formula & system & method & remark & result \\
\hline
monoclinic Hf₀.₅Zr₀.₅O₂, space group P21/c, doped with calcium (6.25% of cation sites) and containing 3.12% compensating oxygen vacancies & in-plane cell vectors of the polar phase's (111) plane scaled by +2% biaxial strain, own orientation of lowest energy, one special quasi-random Hf₁₅Zr₁₅Ca₂O₆₂ cell & DFT (r2SCAN) & not checked against measurements & mean strain-clamped static permittivity, electronic plus ionic 19.5; clamped out-of-plane static dielectric constant, long axis tilted ~55° and 2-fold axis ~55° from the film normal, the normal lying within the obtuse angle 20.4; ⟨ε∞⟩ 4.70; minimum principal value of the static relative permittivity tensor at fixed strain 16.6; intermediate principal static κ at fixed strain 20.6; highest principal static relative permittivity at constant strain 21.4 \\
tetragonal (P42/nmc) ZrO2 with Mg on 3.12% of the cation sites and compensating vacancies on 1.56% of the O sites & clamped to the polar phase's (111) plane at 0% biaxial strain, in its own lowest orientation, one quasi-random Zr31MgO63 cell & DFT (r2SCAN) & the same calculation in r2SCAN+rVV10 missed its lab check & mean strain-clamped static permittivity, electronic plus ionic 52.9; out-of-plane static permittivity at fixed strain, fourfold axis about 55° from the film normal 51.6; minimum principal value of the static relative permittivity tensor at fixed strain 18.9; intermediate principal static κ at fixed strain 68.4; highest principal static relative permittivity at constant strain 71.4 \\
anatase TiO2 with 1 In for Ti and 1 Ta for Ti in 8 formula units & lowest arrangement found, stress-free, space group P2, the ideal anatase cell's axes a ≤ b, single domain at 0 K and fixed strain & DFT (PBEsol) & the same calculation in r2SCAN+rVV10 missed its lab check; a very soft mode makes the permittivity uncertain along one axis; functionals disagree over twofold along one direction; functionals disagree on whether it's polar; the cell is polar, so this may be a frozen ferroelectric's response; its symmetry isn't settled & Tr(ε_static)/3 164; static k-value in the a direction 233; εb(0) 233; static dielectric constant along c 24.6 \\
polar orthorhombic (Pca21) ZrO2 with Al on 6.25% of the cation sites and compensating vacancies on 1.56% of the O sites & (001) film at +2% biaxial strain, one quasi-random Zr30Al2O63 cell & DFT (PBEsol) & not checked against measurements & mean strain-clamped static permittivity, electronic plus ionic 31.2; clamped out-of-plane dielectric constant of the film (static) 35.6; ⟨ε∞⟩ 5.37; static dielectric constant for E ∥ a (long axis), clamped cell 23.1; low-frequency dielectric constant along [010], clamped cell 34.8; ε33^S (static, polar axis c) 35.6 \\
tetragonal (P42/nmc) ZrO2 with Ce on 12.5% of the cation sites & clamped to the polar phase's (001) plane at -2% biaxial strain, in its own lowest orientation, one quasi-random Zr28Ce4O64 cell & DFT (r2SCAN) & the same calculation in r2SCAN+rVV10 missed its lab check & mean strain-clamped static permittivity, electronic plus ionic 50.0; through-thickness static dielectric constant κ at constant strain, for a film with its fourfold axis along the normal 20.5; minimum principal value of the static relative permittivity tensor at fixed strain 20.5; intermediate principal static κ at fixed strain 56.5; highest principal static relative permittivity at constant strain 73.1 \\
Hf₀.₅Zr₀.₅O₂ in the tetragonal P42/nmc structure with Sr replacing 3.12% of the cations, charge-balanced by vacancies on 1.56% of the O sites & in-plane cell vectors of the polar phase's (111) plane scaled by -3% biaxial strain, own orientation of lowest energy, one special quasi-random Zr₁₆Hf₁₅SrO₆₃ cell & DFT (r2SCAN) & the same calculation in r2SCAN+rVV10 missed its lab check; the tetragonal cell is distorted, and is tetragonal only on average & mean strain-clamped static permittivity, electronic plus ionic 23.4; out-of-plane static permittivity at fixed strain, fourfold axis about 55° from the film normal 21.1; minimum principal value of the static relative permittivity tensor at fixed strain 17.7; intermediate principal static κ at fixed strain 24.4; highest principal static relative permittivity at constant strain 28.1 \\
monoclinic Hf₀.₇₅Zr₀.₂₅O₂, space group P21/c, doped with strontium (6.25% of cation sites) and containing 3.12% compensating oxygen vacancies & zero stress, one Hf₂₃Zr₇Sr₂O₆₂ special quasirandom structure (SQS) & r2SCAN+rVV10 & - & mean strain-clamped static permittivity, electronic plus ionic 18.0; minimum principal value of the static relative permittivity tensor at fixed strain 15.1; intermediate principal static κ at fixed strain 19.0; highest principal static relative permittivity at constant strain 19.8 \\
tetragonal (P42/nmc) ZrO2 with Si on 6.25% of the cation sites & clamped to the polar phase's (001) plane at +1% biaxial strain, in its own lowest orientation, one quasi-random Zr30Si2O64 cell & DFT (PBEsol) & the same calculation in r2SCAN+rVV10 missed its lab check; the tetragonal cell is distorted, and is tetragonal only on average & mean strain-clamped static permittivity, electronic plus ionic 31.0; zero-frequency out-of-plane permittivity, strain-clamped, with in-plane fourfold axis 37.8; minimum principal value of the static relative permittivity tensor at fixed strain 20.5; intermediate principal static κ at fixed strain 30.7; highest principal static relative permittivity at constant strain 41.7 \\
perovskite SrTiO₃ supercell of 8 formula units with 1 Sr replaced by La and another 1 by Na & lowest-energy configuration found, zero stress, space group C2, pseudocubic axes a ≤ b ≤ c, single-domain response at 0 K and constant strain & DFT (PBEsol) & the same calculation in r2SCAN+rVV10 missed its lab check; a very soft mode makes the permittivity uncertain along one axis; functionals disagree over twofold along one direction; functionals disagree on whether it's polar; the cell is polar, so this may be a frozen ferroelectric's response; omits the quantum motion that keeps real SrTiO3 non-polar & Tr(ε_static)/3 570; static k-value in the a direction 341; εb(0) 341; static dielectric constant along c 1020 \\
Hf₀.₅Zr₀.₅O₂ in the tetragonal P42/nmc structure with Mn replacing 3.12% of the cations, charge-balanced by vacancies on 1.56% of the O sites & zero stress, one Zr₁₆Hf₁₅MnO₆₃ special quasirandom structure (SQS) & DFT (r2SCAN) & the same calculation in r2SCAN+rVV10 missed its lab check & mean strain-clamped static permittivity, electronic plus ionic 68.8; minimum principal value of the static relative permittivity tensor at fixed strain 19.1; intermediate principal static κ at fixed strain 88.9; highest principal static relative permittivity at constant strain 98.5 \\
Y,Sc-codoped polar orthorhombic (Pca2_1) HfO₂ with Y on 3.12% and Sc on 3.12% of the cation sites and compensating vacancies on 1.56% of the O sites & zero stress, one Hf₃₀YScO₆₃ special quasirandom structure (SQS) & DFT (LDA) & - & mean strain-clamped static permittivity, electronic plus ionic 20.9; static dielectric constant for E ∥ a (long axis), clamped cell 18.8; low-frequency dielectric constant along [010], clamped cell 22.7; ε33^S (static, polar axis c) 21.3 \\
ZrO₂ in the tetragonal P42/nmc structure with Sr replacing 6.25% of the cations, charge-balanced by vacancies on 3.12% of the O sites & in-plane cell vectors of the polar phase's (001) plane scaled by -2% biaxial strain, own orientation of lowest energy, one special quasi-random Zr₃₀Sr₂O₆₂ cell & r2SCAN+rVV10 & this method missed its lab check & mean strain-clamped static permittivity, electronic plus ionic 38.7; zero-frequency out-of-plane permittivity, strain-clamped, with in-plane fourfold axis 52.1; minimum principal value of the static relative permittivity tensor at fixed strain 22.6; intermediate principal static κ at fixed strain 35.8; highest principal static relative permittivity at constant strain 57.6 \\
polar orthorhombic (Pca21) HfO2 with Zr on 50% of the cation sites, with the dopants filling adjacent cation planes in turn, normal to the polar phase's a axis & stress-free, Hf16Zr16O64 cell & DFT (r2SCAN) & - & mean strain-clamped static permittivity, electronic plus ionic 23.6; static dielectric constant for E ∥ a (long axis), clamped cell 20.5; low-frequency dielectric constant along [010], clamped cell 25.8; ε33^S (static, polar axis c) 24.6 \\
monoclinic P21/c HfO₂ & epitaxially strained to the (001) plane of the polar phase at -3% biaxial strain, in its own lowest-energy orientation & r2SCAN+rVV10 & not checked against measurements & mean strain-clamped static permittivity, electronic plus ionic 16.3; out-of-plane static dielectric constant (constant strain, long axis parallel to the film normal, twofold axis perpendicular to it) 14.2; ⟨ε∞⟩ 4.63; minimum principal value of the static relative permittivity tensor at fixed strain 13.8; intermediate principal static κ at fixed strain 17.0; highest principal static relative permittivity at constant strain 18.1 \\
TiO₂:Sc,Li (rutile, 2 Sc_Ti + 2 Li_i in 8 f.u.) & most stable of the configurations considered, sp. gr. C2, a ≤ b (ideal rutile axes), single domain at 0 K, cell fixed at its stress-free shape and volume & DFT (PBEsol) & the same calculation in r2SCAN+rVV10 missed its lab check; the cell is polar, so this may be a frozen ferroelectric's response; undoped rutile TiO2 comes out much too soft & Tr(ε_static)/3 58.7; static k-value in the a direction 44.2; εb(0) 50.7; static dielectric constant along c 81.2 \\
anatase-phase TiO₂ with 1 Ti replaced by V and 1 O replaced by N in a cell of 8 formula units & lowest-energy configuration found, relaxed at zero stress, space group Cm, ideal anatase axes a ≤ b, single domain, clamped, 0 K & DFT (PBEsol) & the same calculation in r2SCAN+rVV10 missed its lab check & Tr(ε_static)/3 49.3; static k-value in the a direction 56.5; εb(0) 60.6; static dielectric constant along c 30.8 \\
monoclinic (P21/c) Hf0.5Zr0.5O2 with Ga on 3.12% of the cation sites and Ta on 3.12% of the cation sites & stress-free, one quasi-random Hf15Zr15GaTaO64 cell & DFT (r2SCAN) & - & mean strain-clamped static permittivity, electronic plus ionic 19.2; minimum principal value of the static relative permittivity tensor at fixed strain 16.0; intermediate principal static κ at fixed strain 20.0; highest principal static relative permittivity at constant strain 21.7 \\
polar o-Hf₀.₅Zr₀.₅O₂ with 9.38% of the cations replaced by Cd and 4.69% of the O sites left vacant as compensation & zero stress, one Zr₁₅Hf₁₄Cd₃O₆₁ special quasirandom structure (SQS) & DFT (r2SCAN) & the polar phase is strongly distorted; a more distorted form of the stress-free polar phase is lower; linear only in small fields & mean strain-clamped static permittivity, electronic plus ionic 31.0; static dielectric constant for E ∥ a (long axis), clamped cell 23.4; low-frequency dielectric constant along [010], clamped cell 30.7; ε33^S (static, polar axis c) 38.8 \\
tetragonal (P42/nmc) ZrO2 with Fe on 6.25% of the cation sites and compensating vacancies on 1.56% of the O sites & stress-free, one quasi-random Zr30Fe2O63 cell & DFT (r2SCAN) & the same calculation in r2SCAN+rVV10 missed its lab check; the cell is held, and may deform if free & mean strain-clamped static permittivity, electronic plus ionic 53.3; minimum principal value of the static relative permittivity tensor at fixed strain 19.5; intermediate principal static κ at fixed strain 63.0; highest principal static relative permittivity at constant strain 77.4 \\
TiO₂/SnO₂ superlattice (rutile phase, (001) stacking) & alternating 2 and 1 cation planes, relaxed to zero stress, space group P21/c, ideal rutile axes with a ≤ b, single-domain response at constant strain and 0 K & DFT (LDA) & the same calculation in r2SCAN+rVV10 missed its lab check; the rutile cell can't hold a distortion that may lower it; its symmetry isn't settled; undoped rutile TiO2 comes out much too soft & Tr(ε_static)/3 58.7; static dielectric constant along the stacking direction 48.0; static k-value in the a direction 64.0; εb(0) 64.0; static dielectric constant along c 48.0 \\
(Y,Ti):Hf₀.₅Zr₀.₅O₂, tetragonal P42/nmc, 12.5% Y plus 6.25% Ti cation-site substitution with compensating vacancies on 3.12% of O sites & zero stress, one Hf₁₃Zr₁₃Y₄Ti₂O₆₂ special quasirandom structure (SQS) & DFT (r2SCAN) & the same calculation in r2SCAN+rVV10 missed its lab check; the tetragonal cell is distorted, and is tetragonal only on average & mean strain-clamped static permittivity, electronic plus ionic 32.7; minimum principal value of the static relative permittivity tensor at fixed strain 21.4; intermediate principal static κ at fixed strain 35.7; highest principal static relative permittivity at constant strain 41.0 \\
TiO₂ crystallized in the anatase phase & (001) film strained 50% of the way to the lattice of CaRuO3, space group I41/amd, the ideal anatase cell's axes a ≤ b, single domain at 0 K and fixed strain & DFT (PBEsol) & the same calculation in r2SCAN+rVV10 missed its lab check & Tr(ε_static)/3 58.1; static dielectric constant perpendicular to the film 29.4; static k-value in the a direction 72.5; εb(0) 72.5; static dielectric constant along c 29.4 \\
perovskite SrTiO3 & (110) film clamped to the lattice of CaRuO3, space group Imm2, pseudocubic axes a ≤ b, single domain at 0 K and fixed strain & r2SCAN+rVV10 with PBEsol's Born charges and ε∞ & this method missed its lab check; a very soft mode makes the permittivity uncertain normal to the film; functionals disagree over twofold along one direction; functionals disagree on whether it's polar; the cell is polar, so this may be a frozen ferroelectric's response; omits the quantum motion that keeps real SrTiO3 non-polar & Tr(ε_static)/3 590; static dielectric constant perpendicular to the film 1220; static k-value in the a direction 830; εb(0) 840; static dielectric constant along c 112 \\
Al,Y-codoped polar orthorhombic (Pca2_1) Hf₀.₅Zr₀.₅O₂ with Al on 3.12% and Y on 3.12% of the cation sites and compensating vacancies on 1.56% of the O sites & zero stress, one Hf₁₅Zr₁₅AlYO₆₃ special quasirandom structure (SQS) & r2SCAN+rVV10 & - & mean strain-clamped static permittivity, electronic plus ionic 23.1; static dielectric constant for E ∥ a (long axis), clamped cell 19.4; low-frequency dielectric constant along [010], clamped cell 24.5; ε33^S (static, polar axis c) 25.3 \\
monoclinic Hf₀.₅Zr₀.₅O₂, space group P21/c, with Si substituted on 6.25% of the cation sublattice & in-plane cell vectors of the polar phase's (001) plane scaled by +2% biaxial strain, own orientation of lowest energy, one special quasi-random Hf₁₅Zr₁₅Si₂O₆₄ cell & DFT (r2SCAN) & not checked against measurements & mean strain-clamped static permittivity, electronic plus ionic 18.6; clamped static ε⊥ with the long axis and the twofold axis in-plane 20.6; ⟨ε∞⟩ 4.59; minimum principal value of the static relative permittivity tensor at fixed strain 15.9; intermediate principal static κ at fixed strain 18.9; highest principal static relative permittivity at constant strain 20.8 \\
a (111) superlattice of rock-salt MgO and BeO & 4 and 2 cation planes in turn, stress-free, space group Cm, pseudocubic axes a ≤ b ≤ c, single domain at 0 K and fixed strain & DFT (PBEsol) & not checked against measurements; the rock-salt cell is partly reconstructed; functionals give different space groups; r2SCAN+rVV10 misses the rise in permittivity seen in real (Be,Mg)O films & Tr(ε_static)/3 10.9; static dielectric constant along the stacking direction 10.2; static k-value in the a direction 10.2; εb(0) 10.4; static dielectric constant along c 12.0 \\
rutile cell of 8 TiO₂ formula units in which tin replaces 1 of the titanium atoms & single-domain (110) film, 0% epitaxial strain, C2/m phase, parent rutile axes a ≤ b, T = 0 K, fixed strain & r2SCAN+rVV10 with PBEsol's Born charges and ε∞ & this method missed its lab check; undoped rutile TiO2 comes out much too soft & Tr(ε_static)/3 260; static dielectric constant perpendicular to the film 224; static k-value in the a direction 282; εb(0) 282; static dielectric constant along c 215 \\
monoclinic ZrO₂, space group P21/c, doped with gallium (6.25% of cation sites) and containing 1.56% compensating oxygen vacancies & in-plane cell vectors of the polar phase's (001) plane scaled by +1% biaxial strain, own orientation of lowest energy, one special quasi-random Zr₃₀Ga₂O₆₃ cell & DFT (PBEsol) & not checked against measurements & mean strain-clamped static permittivity, electronic plus ionic 20.0; clamped static ε⊥ with the long axis and the twofold axis in-plane 22.9; ⟨ε∞⟩ 5.21; minimum principal value of the static relative permittivity tensor at fixed strain 16.9; intermediate principal static κ at fixed strain 20.2; highest principal static relative permittivity at constant strain 23.0 \\
sub-stoichiometric tetragonal Hf₀.₇₅Zr₀.₂₅O₂ (P42/nmc) with 1.56% uncompensated vacancies on O sites & zero stress, one Hf₂₄Zr₈O₆₃ special quasirandom structure (SQS) & hybrid DFT (HSE06) & the same calculation in r2SCAN+rVV10 missed its lab check; functionals disagree widely & mean strain-clamped static permittivity, electronic plus ionic 70.7; minimum principal value of the static relative permittivity tensor at fixed strain 17.6; intermediate principal static κ at fixed strain 94.9; highest principal static relative permittivity at constant strain 99.7 \\
monoclinic HfO₂, space group P21/c, doped with calcium (3.12% of cation sites) and containing 1.56% compensating oxygen vacancies & in-plane cell vectors of the polar phase's (001) plane scaled by +2% biaxial strain, own orientation of lowest energy, one special quasi-random Hf₃₁CaO₆₃ cell & r2SCAN+rVV10 & not checked against measurements & mean strain-clamped static permittivity, electronic plus ionic 17.0; clamped static ε⊥ with the long axis and the twofold axis in-plane 19.2; ⟨ε∞⟩ 4.50; minimum principal value of the static relative permittivity tensor at fixed strain 14.4; intermediate principal static κ at fixed strain 17.4; highest principal static relative permittivity at constant strain 19.3 \\
tetragonal (P42/nmc) Hf0.5Zr0.5O2 with Mg on 3.12% of the cation sites and compensating vacancies on 1.56% of the O sites & clamped to the polar phase's (001) plane at +1% biaxial strain, in its own lowest orientation, one quasi-random Zr16Hf15MgO63 cell & DFT (r2SCAN) & the same calculation in r2SCAN+rVV10 missed its lab check; the tetragonal cell is distorted, and is tetragonal only on average & mean strain-clamped static permittivity, electronic plus ionic 40.8; zero-frequency out-of-plane permittivity, strain-clamped, with in-plane fourfold axis 51.7; minimum principal value of the static relative permittivity tensor at fixed strain 19.5; intermediate principal static κ at fixed strain 49.7; highest principal static relative permittivity at constant strain 53.2 \\
TiO₂/SnO₂ superlattice (rutile phase, (110) stacking) & 3 and 1 cation planes in turn, stress-free, space group P1, the ideal rutile cell's axes a ≤ b, single domain at 0 K and fixed strain & DFT (PBEsol) & the same calculation in r2SCAN+rVV10 missed its lab check; the rutile cell can't hold a distortion that may lower it; the cell is polar, so this may be a frozen ferroelectric's response; undoped rutile TiO2 comes out much too soft & Tr(ε_static)/3 139; static dielectric constant along the stacking direction 47.7; static k-value in the a direction 45.9; εb(0) 44.2; static dielectric constant along c 326 \\